Mo in Im-3m, no. 229, substitutional Ru-S pair (both on Mo sites), 108-site cell, d_pair = 3.27 Å, site-to-site distance 3.15 Å, 4 host neighbors in common by r2SCAN -> V_rel(pair) − ΣV_rel(isolated defects) -0.5 Å³, maximum displacement d_max of the host atoms 0.06 angstrom, Bader charge on Ru -0.83 e, minimum Ru-Mo distance 2.67 angstrom, off-centre shift of ruthenium relative to its lattice site 0.15 angstrom, Bader charge on S -1.05 e
Ru in P63/mmc, no. 194, substitutional Ti-P pair (both on Ru sites), 96-site cell, d_pair = 2.78 Å, site-to-site distance 2.71 Å, 4 host neighbors in common by r2SCAN -> V_rel(pair) − ΣV_rel(isolated defects) 0.1 Å³, maximum displacement d_max of the host atoms 0.05 angstrom, Bader charge on Ti 1.42 e, minimum Ti-Ru distance 2.64 angstrom, off-centre shift of titanium relative to its lattice site 0.05 angstrom, Bader charge on P -0.43 e